Calculated properties

compound  system  theory  remark  net growth per cycle (GPC) of Ir at 300 °C [atoms/nm²]
thermal ALD cycle Ir(acac)(CO)2 / purge / H2 / purge for Ir on Ir(100)  doses: 10 Pa for 2 s then 100 Pa for 10 s, with 5 s purges, acac: acetylacetonate  a mean-field microkinetic model on RPBE//rev-vdW-DF2 (worse than guessing on published processes)  this model missed its lab check; the model has no sink for the precursor's carbon, so any that stays limits growth; self-limited growth, with solid C favoured  0.15